With PBEsol ΔSCF on r2SCAN+rVV10 geometries, we obtain for a surface Ni atom (bonded to 4 Si, and to I and Ti of the adsorbate; 0.2 Å above the adsorbate-free surface's top heavy atom) beside intact adsorbed TiI4 on pristine (010) facet of Pnma NiSi (smallest lattice constant b) (surface coverage 0.89 nm⁻²) (remark: its lab check passed, but had no case like this; the thin slab distorts; the surface is metastable, as it has a lower form; partly dissociated, with a bond stretched by over 18%; at best metastable, as a reacted form is lower) a Ni 2p3/2 chemical shift referenced to the substrate's own Ni 2p3/2 line of -0.60 eV.